DFT results

Formula	Case	Functional	Remark	Result
process SiF(SiH3)3 + NH3 → HF + Si(NH2)(SiH3)3 in the aqueous phase	non-ionized species at 1 mol·L⁻¹ in pure water, solvent not modeled explicitly	ωB97M-V/SMD//B3LYP-D4	checked against only a few measurements; the continuum hydrates HF too weakly	Gibbs free energy of reaction at 25 °C 66.4 kJ mol⁻¹; reaction electronic energy 65.4 kJ mol⁻¹
conversion of Sc(OH)2(NHSc(OH)2(H2O))(H2O) into Sc(OH)2(NH2)(H2O) and ScF(OH)2(H2O) by reaction with HF in water	non-ionized species at 1 mol·L⁻¹ in pure water, solvent not modeled explicitly	DLPNO-CCSD(T)/CBS//B3LYP-D4 plus ωB97M-V/SMD solvation	checked against only a few measurements; the continuum hydrates HF too weakly	Gibbs free energy of reaction at 25 °C -110.7 kJ mol⁻¹
conversion of Al(OH)2(NHAl(OH)2(H2O))(H2O) into Al(OH)2(NH2)(H2O) and AlBr(OH)2(H2O) by reaction with HBr in water	non-ionized species at 1 mol·L⁻¹ in pure water, solvent not modeled explicitly	r2SCAN-D4/SMD//B3LYP-D4	checked against only a few measurements	Gibbs free energy of reaction at 25 °C -67.1 kJ mol⁻¹
the aqueous reaction HF + Si(OH)2(NHSiH3)(OP(O)(OH)2) → SiH3(NH2) + SiF(OH)2(OP(O)(OH)2)	undissociated molecules at 1 mol/L in pure water, no explicit solvent	r2SCAN-D4/SMD//B3LYP-D4	checked against only a few measurements; the continuum hydrates HF too weakly	Gibbs free energy of reaction at 25 °C -68.1 kJ mol⁻¹
process Si(OH)3(CH2CH3) + H2O → CH3(CH3) + Si(OH)4 in the aqueous phase	non-ionized species at 1 mol·L⁻¹ in pure water, solvent not modeled explicitly	ωB97M-V/SMD//B3LYP-D4	checked against only a few measurements	Gibbs free energy of reaction at 25 °C -106.8 kJ mol⁻¹; reaction electronic energy -96.1 kJ mol⁻¹
the aqueous reaction CH3C(O)OOH + Si(OH)3(SnH3) → CH3COOH + Si(OH)3(OSnH3)	undissociated molecules at 1 mol/L in pure water, no explicit solvent	PBE0-D3(BJ)/SMD//B3LYP-D4	checked against only a few measurements	Gibbs free energy of reaction at 25 °C -448.5 kJ mol⁻¹
the aqueous reaction H2O + [BF2(OH)2]⁻ → HF + [BF(OH)3]⁻	undissociated molecules at 1 mol/L in pure water, no explicit solvent	LC-ωPBE-D3(BJ)/SMD//B3LYP-D4	ωB97M-V favors borates' fluorination far too much, to judge by measurements; the continuum hydrates HF too weakly	Gibbs free energy of reaction at 25 °C 54.5 kJ mol⁻¹
process HCl + Ge(OH)3(NHGeH3) → GeH3(NH2) + GeCl(OH)3 in the aqueous phase	non-ionized species at 1 mol·L⁻¹ in pure water, solvent not modeled explicitly	LC-ωPBE-D3(BJ)/SMD//B3LYP-D4	checked against only a few measurements	Gibbs free energy of reaction at 25 °C -35.7 kJ mol⁻¹